DFT results

PBEsol on HSE06 geometries run on alpha-quartz silicon(IV) oxide (P3221), V_O-F_O pair, charge 0, spin 1/2, about C1 symmetry, nucleus: O with 2 Si at 1.62 to 1.65 Å, 1.65 Å from the atom with the most spin, the lower in isotropic coupling's size of 2 such finished: ¹⁷O isotropic hyperfine coupling constant = -7.67 MHz, axial component of the ¹⁷O hyperfine tensor, (A∥ − A_iso)/2 = -10.7 MHz, ¹⁷O quadrupole coupling constant = -4.62 MHz, N↑ − N↓ in the atom's Voronoi cell = 0.065 electrons
DD-r2SCAN run on zinc-blende SiGe (F-43m), C on Si's site next to a vacancy of Si, an ordered alloy, net spin 0 μB at charge 0 and 1 μB at charge -1 (remark: the same atoms are lower as another defect; the spin is unsure; a lower electronic state was found; such barriers missed their lab check, and real ones can be far lower) finished: Marcus barrier height for hole trapping at the defect with charge -1 = 0.05 eV
harmonic transition-state theory on RPBE//rev-vdW-DF2 run on (CH3)3CNH2* dissociation into CH3C(CH3)CH3* and NH2* on the N/Ti-terminated TiN(100) surface finished: base-10 logarithm of the forward reaction rate constant in s⁻¹ at 200 °C = -2.0, base-10 logarithm of the forward reaction rate constant in s⁻¹ at 300 °C = 0.9, base-10 logarithm of the forward reaction rate constant in s⁻¹ at 400 °C = 3.0, lg(k_rev/s⁻¹) at 300 °C, site-normalised, unit coverages = 3.0, log10 γ at 300 °C, γ = reaction probability per gas-surface collision = -16.0
r2SCAN+rVV10//rev-vdW-DF2 run on CH3NH* → CH3* + NH* on the Ni/Si-terminated NiSi(010) surface (b < a < c) (remark: the same calculation in rev-vdW-DF2 missed its lab check) finished: activation energy (Ea) relative to the adsorbed reactant state = 1.91 eV